Computed values

Calculations on electrons in Zn4TeSe2S (I-42m) with r2SCAN + spin-orbit coupling yield a Seebeck coefficient at 900 K (doping 1e+18 per cm³) of -389 μV/K, a Seebeck coefficient at 900 K (doping 1e+19 per cm³) of -202 μV/K and a Seebeck coefficient at 900 K (doping 1e+20 per cm³) of -71 μV/K.
Calculations on p-type carriers in ordered Cd0.75Zn0.25S (P-43m, cubic) with HSE06 + spin-orbit coupling yield a Seebeck coefficient at 900 K (doping 1e+18 per cm³) of 752 μV/K, a Seebeck coefficient at 900 K (doping 1e+19 per cm³) of 553 μV/K, a Seebeck coefficient at 900 K (doping 1e+20 per cm³) of 357 μV/K and a Seebeck coefficient at 900 K (doping 1e+21 per cm³) of 172 μV/K.
Calculations on electrons in the conduction band of LaMg3As3 (P63/mmc, hexagonal) with r2SCAN + spin-orbit coupling (remark: The undoped crystal's own electrons and holes change the coefficient by 10 μV/K or more up to 10¹⁸ per cm³ at 900 K, and the second set's often at heavier doping and lower temperature too. Those values hang on the gap, and on giving electrons and holes the same relaxation time. r2SCAN usually makes a gap too narrow. HSE06 gives these bands a gap of 1.20 eV) yield a Seebeck coefficient at 900 K (doping 1e+18 per cm³) of -613 μV/K, a Seebeck coefficient at 900 K (doping 1e+19 per cm³) of -484 μV/K, a Seebeck coefficient at 900 K (doping 1e+20 per cm³) of -289 μV/K and a Seebeck coefficient at 900 K (doping 1e+21 per cm³) of -110 μV/K.
Calculations on p-type carriers in ZrTe3 (P21/m, monoclinic) with HSE06 + spin-orbit coupling yield a Seebeck coefficient at 900 K (doping 1e+18 per cm³) of -52 μV/K, a Seebeck coefficient at 900 K (doping 1e+19 per cm³) of -52 μV/K, a Seebeck coefficient at 900 K (doping 1e+20 per cm³) of -54 μV/K and a Seebeck coefficient at 900 K (doping 1e+21 per cm³) of -68 μV/K.
With HSE06 + spin-orbit coupling, we obtain for electrons in Ba3La4O9 (R3) a Seebeck coefficient at 900 K (doping 1e+18 per cm³) of -562 μV/K, a Seebeck coefficient at 900 K (doping 1e+19 per cm³) of -365 μV/K, a Seebeck coefficient at 900 K (doping 1e+20 per cm³) of -177 μV/K and a Seebeck coefficient at 900 K (doping 1e+21 per cm³) of -20 μV/K.
With HSE06 + spin-orbit coupling, we obtain for p-type carriers in Bi2Se2S (R3m, rhombohedral) a Seebeck coefficient at 900 K (doping 1e+18 per cm³) of -79 μV/K, a Seebeck coefficient at 900 K (doping 1e+19 per cm³) of 227 μV/K, a Seebeck coefficient at 900 K (doping 1e+20 per cm³) of 318 μV/K and a Seebeck coefficient at 900 K (doping 1e+21 per cm³) of 158 μV/K.
With HSE06 + spin-orbit coupling, we obtain for p-type carriers in Y2ScN3 (P-3m1, trigonal) a Seebeck coefficient at 900 K (doping 1e+18 per cm³) of 574 μV/K, a Seebeck coefficient at 900 K (doping 1e+19 per cm³) of 461 μV/K, a Seebeck coefficient at 900 K (doping 1e+20 per cm³) of 271 μV/K and a Seebeck coefficient at 900 K (doping 1e+21 per cm³) of 113 μV/K.
With HSE06 + spin-orbit coupling, we obtain for electrons in the conduction band of Hf2TiNi4Sb4 (I-42m, tetragonal) a Seebeck coefficient at 900 K (doping 1e+18 per cm³) of -118 μV/K, a Seebeck coefficient at 900 K (doping 1e+19 per cm³) of -442 μV/K, a Seebeck coefficient at 900 K (doping 1e+20 per cm³) of -311 μV/K and a Seebeck coefficient at 900 K (doping 1e+21 per cm³) of -141 μV/K.
With r2SCAN + spin-orbit coupling, we obtain for electrons in the conduction band of CsHS2O7 (P-1, triclinic) a Seebeck coefficient at 900 K (doping 1e+18 per cm³) of -569 μV/K, a Seebeck coefficient at 900 K (doping 1e+19 per cm³) of -372 μV/K and a Seebeck coefficient at 900 K (doping 1e+20 per cm³) of -185 μV/K.
Calculations on electrons in Ca2GeO4 (Pnma) with HSE06 + spin-orbit coupling yield a Seebeck coefficient at 900 K (doping 1e+18 per cm³) of -538 μV/K, a Seebeck coefficient at 900 K (doping 1e+19 per cm³) of -341 μV/K and a Seebeck coefficient at 900 K (doping 1e+20 per cm³) of -159 μV/K.
With HSE06 + spin-orbit coupling, we obtain for electrons in the conduction band of Sr2Ta2O7 (Cmc21, orthorhombic) a Seebeck coefficient at 900 K (doping 1e+18 per cm³) of -649 μV/K, a Seebeck coefficient at 900 K (doping 1e+19 per cm³) of -451 μV/K, a Seebeck coefficient at 900 K (doping 1e+20 per cm³) of -258 μV/K and a Seebeck coefficient at 900 K (doping 1e+21 per cm³) of -110 μV/K.
With r2SCAN + spin-orbit coupling, we obtain for p-type carriers in ordered Mg0.25Hg0.5Cd0.25S (I-42m, tetragonal) (remark: The undoped crystal's own electrons and holes change the coefficient by 10 μV/K or more up to 10¹⁸ per cm³ at 900 K, and the second set's often at heavier doping and lower temperature too. Those values hang on the gap, and on giving electrons and holes the same relaxation time. r2SCAN usually makes a gap too narrow. HSE06 gives these bands a gap of 1.74 eV) a Seebeck coefficient at 900 K (doping 1e+18 per cm³) of 738 μV/K, a Seebeck coefficient at 900 K (doping 1e+19 per cm³) of 554 μV/K, a Seebeck coefficient at 900 K (doping 1e+20 per cm³) of 358 μV/K and a Seebeck coefficient at 900 K (doping 1e+21 per cm³) of 172 μV/K.